Calculated properties

At the PBE0-D3(BJ) on r2SCAN+rVV10 geometries level, the reaction B-O + HCl → B-Cl + H-O of one molecule with one B-O bond in borophosphosilicate glass with three B and two P to 14 Si (modelled as Si28B6P4O75) (at one 1.35 Å bond picked as typical, with the attacked B bonded to 3 O, and the leaving O to 1 B and 1 Si at an angle of 142° to the bond) (remark: the same calculation in r2SCAN+rVV10 missed its lab check on reaction energies; the glass is a bond-switching model) shows an energy of reaction from the separated gas molecule and glass, negative when energetically favored of 0.55 eV.
According to optB88-vdW//rev-vdW-DF2, the surface step [AlH2(acac)]_ads → [AlH2]_ads + [acac]_ads on the Al/Sc-terminated (111) facet of Al3Sc (acac: acetylacetonate) (remark: this method puts whole depositions too far uphill) has an energy of reaction with all species adsorbed separately of -0.01 eV.
According to DFT-r2SCAN, interstitial H in rutile TiO2 (space group P42/mnm) has a hydrogen Bader net charge at a total defect charge of +1 of 0.61 e.
At the RPBE//rev-vdW-DF2 level, the reaction CH3CHC(O)CHCCC* + O* → CH2CHC(O)CHCCC* + OH* on Ir(211) shows a reaction barrier referenced to the separately adsorbed reactants of 2.07 eV.
At the r2SCAN+rVV10 level, the band of the twist of NH2 bonded to Hf and Si (mixed with the rock of NH2 bonded to Hf and Si; 2 modes per cell) at the reacting site after the step N-H* + Hf(OMe)4 → N-Hf(OMe)3* + MeOH on NH2/NH-terminated β-Si3N4(0001) (6.0 NH2 nm⁻², 6.0 NH nm⁻²) (1.5 nm² cell) (remark: such values missed their lab check in r2SCAN+rVV10; the product may have lower forms) shows an intensity-weighted average harmonic wavenumber of 948 cm⁻¹ and a harmonic frequency of the deuterated isotopologue (D replacing H) of 738 cm⁻¹.
At the rev-vdW-DF2 level, HCHO(a) → HCO(a) + H(a) on the Ni(111) facet (remark: this method missed its lab check) shows a forward barrier Ea,fwd, referenced to the adsorbed reactant of 0.33 eV and a TS energy vs. gas-phase reactant of -0.69 eV.
According to r2SCAN+rVV10, an O vacancy with added 2 H near the interface of amorphous HfO2 on monolayer WSe2 (2.0 Å into the amorphous HfO2 from interface 1) (remark: one site in one model; one charge is only metastable; the same calculation in HSE06 missed its lab check) has a Fermi level at the +2/+1 charge-state crossover, relative to the monolayer WSe2 VBM of 2.03 eV and a Fermi level at the +1/0 charge-state crossover, relative to the monolayer WSe2 VBM of -0.31 eV.
At the r2SCAN+rVV10 level, a C atom (bonded to 3 H and C; one of 3 alike) of gaseous triethoxyarsine (As(OEt)3) (isolated molecule) shows a carbon–hydrogen bond length of 1.09 angstrom and a C-C bond distance of 1.51 angstrom.
At the LAK on r2SCAN geometries level, an H atom (neighbours In at 1.86 Å (which has 4 O), In at 1.94 Å (5 O); nearest O at 2.71 and 2.79 Å) at an O vacancy holding one H (charge +1; as H on metal; the missing O was bonded to 2 In and 1 Zn; nearest metals In at 2.0 Å, In at 2.1 Å, Zn at 2.2 Å, Zn at 3.1 Å and Ga at 3.2 Å) in InGaZnO4 in a low-density amorphous state at 5.24 g/cm³ (remark: such values missed their lab check, which had only other elements; a learned potential made the glass) shows an electric quadrupole coupling constant C_Q of the ²H nucleus of 0.069 MHz and an electric field gradient asymmetry parameter of 0.04.
According to harmonic transition-state theory on rev-vdW-DF2, the reaction C6H6* → cyclo[CCHCHCHCHCH]* + H* on Rh(211) (remark: this method missed its lab check on barriers) has a log10 kf(200 °C) in s⁻¹ of 5.6, a log10 kf(300 °C) in s⁻¹ of 7.0, a log10 kf(400 °C) in s⁻¹ of 8.0, a log10 of the reverse rate constant in s⁻¹ at 300 °C, per site at unit coverages of 7.3 and a common logarithm of the reaction probability per molecule striking the surface from the gas at 300 °C of 0.0.
According to r2SCAN+rVV10, an unsupported 6-cation-layer (001) slab cleaved from ferroelectric o-HfO2 (Pca21) (polar axis c, 1×2 cell, with 2 × (OH⁻ added on the positive face and H⁺ added on the negative face), doped with 2 Sc for Hf and 1 O vacancy per 52 Å² cell, dopants in the outermost cation layer at the polarization's positive face) (remark: not checked against measurements; sensitive to the arrangement of H) has an E_vac offset change vs. undoped film (P+ face minus P− face) of -0.07 eV.
At the optB88-vdW//r2SCAN+rVV10 level, the reaction Ru(tmm)(CO)3 → Ru(tmm)(CO)2* + CO* (Ru(tmm)(CO)3 = tricarbonyl(trimethylenemethane)ruthenium) at a full inhibitor layer of 1-octanethiol (bound by OctSH → C8H17S* + ½ H2; 6.1 per nm²), less one molecule per cell, on bare Cu(111) (1.48 nm² cell) (remark: not checked against measurements; the inhibitors move aside, over an unknown barrier) shows a reaction energy with the products still adsorbed, referenced to the separated reactants of 2.56 eV.
At the RPBE + harmonic transition-state theory on rescaled r2SCAN geometries and vibrations level, interstitial H (H_i) diffusion in TiAl (space group P4/mmm) (no tunneling, in the fastest direction, within the (001) plane) (remark: not checked against measurements; run without spin, though r2SCAN would give the crystal moments) shows a log10 of the diffusion coefficient in m²/s at 100 °C of -13.0, a log10 of the diffusion coefficient in m²/s at 400 °C of -9.9, a log10 of the diffusion coefficient in m²/s at 800 °C of -8.5, an effective activation energy of diffusivity, −kB d(ln D)/d(1/T), at 400 °C of 0.51 eV and a log₁₀[D₀/(m² s⁻¹)] at 400 °C of -6.1.
According to CCSD(T)//ωB97X-D3(BJ), the gas-phase dissociative ionization e⁻ + PCl2(SMe) → PCl(SMe)⁺ + Cl + 2 e⁻ (remark: not checked against measurements) has a reaction threshold energy from thermochemistry at 0 K of 10.75 eV.
At the DLPNO-CCSD(T)/CBS//B3LYP-D4 plus ωB97M-V/SMD solvation with no outer waters level, the ligand exchange reaction [Ru(NH2OH)(H2O)5]²⁺ + NH2OH → [Ru(NH2OH)2(H2O)4]²⁺ + H2O in water (ligand, in any protonation state: hydroxylamine) (remark: the same calculation in ωB97M-V/SMD missed its lab check; the method's mean absolute error on like measurements is 9.5 log units) shows a common logarithm of the equilibrium binding constant at 25 °C of 8.8.
At the transition-state theory with Eckart tunneling on r2SCAN-D4//ωB97X-D3(BJ) level, the gas-phase conversion of GeH4 to GeH3OCH3 via protonolysis by CH3OH with release of H2 (remark: the same calculation in ωB97M-V missed its lab check on rates) shows a log10(k∞/cm³ molecule⁻¹ s⁻¹) at 100 °C of -34.6, a log10(k∞/cm³ molecule⁻¹ s⁻¹) at 200 °C of -30.0, a log10(k∞/cm³ molecule⁻¹ s⁻¹) at 300 °C of -27.0 and a log10(k∞/cm³ molecule⁻¹ s⁻¹) at 400 °C of -24.8.
According to RPBE//rev-vdW-DF2, Al–CH3CH(CH3)O bond cleavage in Al(CH3CH(CH3)O)* to give Al* + CH3CH(CH3)O* on the Al-terminated (110) surface of Al3Ti (remark: this method puts whole depositions too far uphill) has an energy of reaction with all species adsorbed separately of 0.09 eV.
According to PBEsol ΔSCF on r2SCAN geometries, an O atom (bonded to 4 Hf at 2.18 to 2.65 Å; 2.1 Å from the defect's centre; 3.8 Å into the monoclinic HfO2(010) from the electrode's outer plane) at interstitial H (1.7 Å into the monoclinic HfO2(010) from the electrode's outer plane) in a stack of monoclinic HfO2(010) between TiN(001) electrodes (remark: atoms' shifts narrowly missed their lab check; one small model of the interface; the stack has a lower, rebuilt form; includes a wider rearrangement of the stack; atoms move off their sites; the shift's zero is unsure by a few tenths of an eV) has an O 1s binding energy shift referenced to the average in defect-free monoclinic HfO2(010) at 3–5.5 Å from the metal of -0.42 eV, an initial-state O 1s binding-energy shift with respect to the mean peak position 3–5.5 Å from the metal in monoclinic HfO2(010) without the defect of 0.01 eV and a core-hole screening contribution to the O 1s BE shift, referenced to the average over sites 3–5.5 Å from the metal in defect-free m-HfO2(010) of -0.43 eV.
At the ωB97X-D3(BJ) level, the gas-phase silylation MoO2Br2 + Si2H6 → MoO2(SiH3)Br + SiH3Br (remark: a species has a lower, rearranged form) shows an entropy of reaction at 298 K and 1 bar of 15.2 J/(mol K) and a zero-point energy difference (products minus reactants) of 0.8 kJ/mol.
According to DD-r2SCAN, the point defect Ni_Hf in monoclinic HfO2 (net spin 2 μB at charge 0 and 1 μB at charge -1) (remark: the spin is unsure; a lower electronic state was found; such values missed their lab check) has a vertical emission energy for radiative capture of an electron by the defect in charge state 0 of 3.66 eV and a vertical photoionization energy for electron emission from charge state -1 of 6.37 eV.
At the r2SCAN+rVV10 level, wurtzite Zn0.67Mg0.33O with In on 8.33% of the cation sites and compensating vacancies on 4.17% of the cation sites (stress-free, one quasi-random Zn26Mg16In4O48 cell) shows a density (ρ) of 4.848 g/cm3, an effective polar phonon frequency normal to the c axis of 435 cm⁻¹ and an effective frequency of polar phonons polarized along c of 307 cm⁻¹.
According to RPBE, in-plane diffusion of the Ru self-interstitial at the Σ5 (310)[001] symmetric tilt GB of CsCl-type RuAl (remark: not checked against measurements; may depend on the cell's width) has a migration barrier Em, [001] direction of 0.44 eV, a migration barrier Em, [1-30] direction of 0.99 eV, a migration barrier along the easiest direction, referenced to bulk of 0.38 eV and a migration barrier in the easiest direction minus the bulk's, plus the segregation energy of -3.04 eV.
According to transition-state theory on r2SCAN+rVV10, the reaction C2H3O2* + H2 → AcOH + H* at a full inhibitor layer of acetic acid (bound by AcOH → C2H3O2* + ½ H2; 7.4 per nm²) on bare W(110) (1.48 nm² cell, gas at 10 Pa) (remark: this method missed its lab check on layers' densities and losses; the loss may only thin the layer) has a log10 of the net turnover frequency in s⁻¹ at 150 °C, neglecting competing reactions of -17.1, a log10 of the net turnover frequency in s⁻¹ at 250 °C, neglecting competing reactions of -13.2, a log10 of the net turnover frequency in s⁻¹ at 350 °C, neglecting competing reactions of -10.5 and a log10 of the net turnover frequency in s⁻¹ at 450 °C, neglecting competing reactions of -8.6.
According to B2GP-PLYP-D3(BJ)//ωB97X-D3(BJ), the gas-phase dissociative electron attachment e⁻ + AlCl(AsH3) → Al(AsH3)⁻ + Cl (remark: not checked against measurements) has a reaction threshold energy from thermochemistry at 0 K of 4.59 eV.